First-principles data

We ran harmonic transition-state theory on rev-vdW-DF2 on the reaction Ru(CH2CHCHCH2)(PhEt)* → Ru(CH2CHCHCH2)* + PhEt* on Ru(0001) precovered with 10.1 H per nm² (1.59 nm² cell, PhEt: ethylbenzene) (remark: this method missed its lab check on clean surfaces' barriers; an adsorbate's ring lies on the surface, and has nearly left its metal; the search may have missed a lower arrangement of the layer; may be too fast, as any rise to the separated fragments isn't counted) and found that its log10 of the forward rate coefficient in s⁻¹ at 200 °C is 11.7, its log10 of the forward rate coefficient in s⁻¹ at 300 °C is 12.0 and its log10 of the forward rate coefficient in s⁻¹ at 400 °C is 12.3.
We ran r2SCAN on r2SCAN+rVV10 geometries on a (110)-cut slab of alpha-PbO2-type GeO2 (Pbcn) with 2 cationic layers and vacuum on both sides (indexed with a = 4.3 Å, b = 5.3 Å, c = 4.8 Å, no adsorbates) (remark: not checked against measurements) and found that its γ_surf (mean of both faces) is 1.31 J m⁻², its total energy minus that of the bulk rutile (P42/mnm) phase is 779.6 meV per cation, its relative energy of the corresponding bulk phase (bulk rutile, P42/mnm, taken as zero) is 108.8 meV per cation and its magnitude of the vacuum potential step across the slab is 0.00 eV.
We ran r2SCAN+rVV10 on the reaction SiH2Cl2 → SiH2Cl* + Cl* (dissociative adsorption) on bare α-Al2O3(0001) (computational cell spanning 1.37 nm^2) and found that its ZPE correction to the activation energy relative to the adsorbed state is 0.00 eV, its vibrational zero-point contribution to the saddle-point energy relative to the reactants at infinite separation is 0.02 eV, its ZPE correction to the pre-reaction adsorption energy is 0.03 eV and its ZPVE correction to the reaction energy from separated reactants to the product is 0.04 eV.
We ran PBEsol on r2SCAN geometries on potassium diffusing by the vacancy mechanism in ZrN (Fm-3m, No. 225) (substitutional on the Zr site, paired with a Zr vacancy, chemical potentials limited by the elemental phases or spontaneous vacancy formation, competing compounds neglected) (remark: the same calculation in r2SCAN missed its lab check; diffusion in real samples may be far faster) and found that its activation energy of diffusion with equilibrium vacancies, Zr-rich is 7.17 eV and its activation energy of diffusion with equilibrium vacancies, N-rich is 4.19 eV.
We ran HSE06 (relaxed in HSE06) on one added water molecule (whole or as two hydroxyls) in amorphous Ga-Zn oxide (Ga:Zn = 1:2) (at a site beside a void where it rests at charge 0 as two hydroxyls, with O bonded to Zn at 1.98 Å, Zn at 2.00 Å, Zn at 2.11 Å, and O bonded to Zn at 1.89 Å, Zn at 1.94 Å, Zn at 2.22 Å) (remark: a learned potential made the glass; not checked against measurements, and a related check on crystals missed; one site in one model) and found that its dissociation energy ΔE_diss (intact molecule → two hydroxyls) is -0.72 eV.
When an In atom (neighbours O at 2.08, 2.11, 2.15, 2.17 and 2.20 Å; nearest metal Zn at 3.12 Å; 2.37 Å from the defect) at an O vacancy with one H 3.1 Å away (charge 0; as H on metal; the missing O was bonded to 1 In, 1 Ga and 2 Zn; the metals nearest to the vacant site are Zn at 1.9 Å, In at 2.2 Å, In at 2.4 Å, Ga at 2.7 Å and Ga at 3.4 Å) in amorphous oxide with a metal composition of In:Ga:Zn = 4:2:3 is calculated with r2SCAN meta-GGA (remark: a learned potential made the glass; it may ionize in a larger cell; this form is never the stable one in HSE06), the atomic s spin population ρs in the PAW sphere is 0.006 electrons, the on-site p spin magnetisation within the PAW radius is 0.001 electrons and the local d spin magnetization in the PAW sphere is 0.001 electrons.
When the etch step CH3Cl(g) → CH3 (on 1 Al) + Cl (on 1 Al) (CH3Cl breaking its C-Cl bond) on clean Al(111) surface (in-plane supercell area: 1.10 nm2) is calculated with rev-vdW-DF2//r2SCAN+rVV10 (remark: not checked against measurements), the intrinsic activation energy (relative to the adsorbed reactant) is 0.60 eV, the transition-state energy vs. reactants at infinite separation is 0.34 eV, the activation energy of the reverse reaction is 2.09 eV and the overall barrier height, max(Ej − Ei) for state j after state i is 0.60 eV.
When C_i near the SiO2/4H-SiC(11-20) interface (2.5 Å from interface 2 in the amorphous SiO2 layer, with 2 O and 1 Si nearest neighbors at charge +2 versus 2 O and 1 Si at charge -2) is calculated with TASK (remark: one site in one model; includes a wider rearrangement of the stack; its rebonding leaves an atom further out short of a bond; the same calculation in HSE06 missed its lab check), the thermodynamic transition level ε(0/-1) relative to the 4H-SiC valence band maximum is 2.70 eV.
When the 13 O atoms (those within 4 Å of the defect) at interstitial H (charge -1; as H on metal; nearest metals Ga at 1.5 Å, Ga at 2.6 Å, Ga at 2.7 Å, In at 2.8 Å and Ga at 3.1 Å) in amorphous In-Ga mixed oxide with a molar In-to-Ga ratio of 1:5 is calculated with r2SCAN meta-GGA (remark: not checked against measurements; a learned potential made the glass; usually not the lowest form at this charge; includes a lasting rearrangement of the glass; without the cell's charged background, about 0.2 eV higher per unit of positive charge), the average defect-induced change in the initial-state O 1s binding energy of the same atoms is 0.00 eV.
We ran DFT (PBEsol) on the band of the bend of OH bonded to two Hf (the 3rd highest in wavenumber of 4 such; one mode per cell) at the reacting site after the step O-H* + Si(nPr)Cl3 → O-Si(nPr)Cl2* + HCl on HfO2(-111) (monoclinic, hydroxylated, terminal OH 2.3/nm², bridging OH 2.3/nm²) (slab model with a cell area of 1.3 nm²) (remark: not checked against measurements; the product may have lower forms) and found that its out-of-plane IR intensity per cell is 17 km/mol.
When V_Ga near the interface of pseudomorphic Al0.25Ga0.75N on GaN(0001) (d = 1.0 Å into GaN from interface 1, the (0001) (Ga-polar) face of GaN against Al0.25Ga0.75N, 4-fold N coordination, Fermi level at the GaN valence-band maximum, vs. α-Ga) is calculated with r2SCAN meta-GGA (remark: one site in one model; not checked against measurements), the formation energy of the defect with charge q = 0 is 7.42 eV, the formation energy of the defect with charge q = -1 is 8.36 eV, the formation energy of the defect with charge q = -2 is 9.69 eV and the formation energy of the defect with charge q = -3 is 11.43 eV.
When randomly placed interstitial O atoms in Mo3Al (Pm-3n) (12.0 per 100 lattice sites, atoms at rest, averaged over directions) is calculated with LDA + Kubo-Greenwood on PBEsol geometries (remark: not checked against measurements), the electrical resistivity in the T → 0 limit is 135 μΩ cm and the specific residual resistivity of the defects ρ0/c is 11 μΩ cm per % of sites.
We ran r2SCAN+rVV10 on H_i near the a-HfO2/1L-WS2 interface (0.4 Å into the monolayer WS2 from interface 2, bonded to 1 O at charge +1, bonded to 1 Hf at charge -1, Fermi level at the VBM of monolayer WS2, against H2 molecules) (remark: one site in one model; not checked against measurements) and found that its formation energy of the defect with charge q = +1 is -1.90 eV, its formation energy of the defect with charge q = 0 is 1.85 eV and its formation energy of the defect with charge q = -1 is 2.69 eV.
We ran rev-vdW-DF2 on upward diffusion of subsurface oxygen at the Al/Co-terminated (110) facet of CoAl (O overlayer of areal density 4.4 nm⁻² (3 atoms per cell), most weakly held atom rising from its optimal site 2.15 to 4.3 Å beneath the surface to its optimal site no more than 2.15 Å beneath it, remainder left adsorbed) (remark: not checked against measurements; magnetic, but relaxed without spin; not the effective barrier, as the route passes a lower minimum that would trap the atom) and found that its saddle-point energy relative to the initial site, ZPE not included is 0.09 eV.
We ran r2SCAN ΔSCF on an O atom (neighbours Ga at 1.83 Å (which has 4 O), Ga at 1.85 Å (4 O), In at 2.27 Å (6 O); H at 2.21 Å; 2.22 Å from the defect) at interstitial H (charge -1; as H on metal; nearest metals Ga at 1.5 Å, Ga at 2.5 Å, Ga at 2.7 Å, In at 2.9 Å and In at 3.2 Å) in amorphous oxide with a metal composition of In:Ga:Zn = 2:3:1 (remark: not checked against measurements; a learned potential made the glass; usually not the lowest form at this charge; without the cell's charged background, about 0.2 eV higher per unit of positive charge) and found that its ΔBE(O 1s) relative to the O mean in the defect-free film is -0.09 eV.
When antipolar orthorhombic (Pbca) ZrO2 with Ce on 6.25% of the cation sites (clamped to the polar phase's (111) plane at +1% biaxial strain, in its own lowest orientation, one quasi-random Zr30Ce2O64 cell) is calculated with DFT (PBEsol) (remark: not checked against measurements), the relative energy with respect to the ferroelectric Pca2_1 film is -4.7 meV per formula unit.